First-principles data

rhombohedral K4VBr6 (R-3c) was studied in r²SCAN+U+rVV10, where its closest V–Br contact distance equals 2.68 angstrom and its closest K–Br contact distance equals 3.18 angstrom.
monoclinic La4CoBi (C2/m) was studied in r2SCAN, where its closest La–Co contact distance equals 2.51 angstrom and its closest La–Bi contact distance equals 3.50 angstrom.